Simulation summary

Task: estimate the HSE06 result for the point defect Ga_{Sn} in NiAs-type SnCu (1 in 16).
Answer: electronic DOS in a window of about ±0.4 eV centered on the Fermi energy 0.248 states/eV per atom

Task: estimate the HSE06 result for the point defect v_{Ta}⁰ in TaAl (P6₃/mmc, No. 194) (36-atom cell).
Answer: electronic DOS in a window of about ±0.4 eV centered on the Fermi energy 0.422 states/eV per atom

Q: What does r2SCAN give for the point defect Nb_{Pt} in fluorite-type PtSn₂ (1 in 8)?
A: The electronic DOS in a window of about ±0.4 eV centered on the Fermi energy is 0.413 states/eV per atom.

Task: estimate the rev-vdW-DF2 result for WTaMoRu5 (Cm).
Answer: electronic DOS in a window of about ±0.4 eV centered on the Fermi energy 0.882 states/eV per atom

Q: What does r2SCAN+rVV10 give for the point defect v_{Ru}⁰ in RuRh₃Co₂Al₆ (P4/mmm, No. 123) (48-atom cell)?
A: The electronic DOS in a window of about ±0.4 eV centered on the Fermi energy is 0.250 states/eV per atom, the degree of spin polarisation around E_F is 20.11 %, the total magnetic moment per cell is 2.684 Bohr magnetons and the highest spin magnetic moment among all atomic sites is 0.618 Bohr magnetons.

Q: What does rVV10 give for the point defect As_{Se} (site 5 of 6) in TaW₃S₂Se₆ (Pm, No. 6) (1 in 12)?
A: The electronic DOS in a window of about ±0.4 eV centered on the Fermi energy is 0.455 states/eV per atom.

Q: What does HSE06 give for Au4InSb (P2/c)?
A: The electronic DOS in a window of about ±0.4 eV centered on the Fermi energy is 0.287 states/eV per atom.

Task: estimate the HSE06 result for Hg substituting for Al in TiNb2Ru4Al (R-3m) (1 in 4).
Answer: electronic DOS in a window of about ±0.4 eV centered on the Fermi energy 0.336 states/eV per atom

Task: estimate the HSE06 result for a neutral Ge vacancy (site 4 of 4) in Ba3Ir4Ge16 (Fmmm) (46-atom cell).
Answer: electronic DOS in a window of about ±0.4 eV centered on the Fermi energy 0.357 states/eV per atom

Task: estimate the r2SCAN result for the point defect Ag_{S}⁰ (next to 1 Ag and 3 Cr) in Ag₂Cr₃TaS₈ (R-3m, No. 166) (28-atom cell).
Answer: electronic DOS in a window of about ±0.4 eV centered on the Fermi energy 0.185 states/eV per atom, degree of spin polarisation around E_F -35.13 %, total magnetic moment per cell 17 Bohr magnetons and highest spin magnetic moment among all atomic sites 3.016 Bohr magnetons

Task: estimate the r2SCAN+SOC result for the point defect Zr_{Ta} (site 2 of 3) in Ta₃Nb₃W₂C₄ (P3m1, No. 156) (1 in 12).
Answer: electronic DOS in a window of about ±0.4 eV centered on the Fermi energy 0.354 states/eV per atom

Task: estimate the HSE06 result for Ta2Mo9 (P-1).
Answer: electronic DOS in a window of about ±0.4 eV centered on the Fermi energy 0.387 states/eV per atom

Q: What does TASK give for the point defect v_{Hf}⁰ in HfSb₂ (P4/nmm, No. 129) (24-atom cell)?
A: The electronic DOS in a window of about ±0.4 eV centered on the Fermi energy is 0.387 states/eV per atom.

Q: What does WC give for W3Si5C8 (Cm)?
A: The electronic DOS in a window of about ±0.4 eV centered on the Fermi energy is 0.221 states/eV per atom.

Q: What does r2SCAN+D3(BJ) give for Hf₆P₃SeS₅ (Cm, No. 8)?
A: The electronic DOS in a window of about ±0.4 eV centered on the Fermi energy is 0.278 states/eV per atom and the enthalpy of mixing ΔH_mix from the R-3m end members Hf₂PSe₂ and Hf₂PS₂ is 0.547 meV per atom.

Q: What does rVV10 give for P substituting for S (site 1 of 7) in TaMo3S7Te (P3m1) (1 in 28)?
A: The electronic DOS in a window of about ±0.4 eV centered on the Fermi energy is 0.267 states/eV per atom.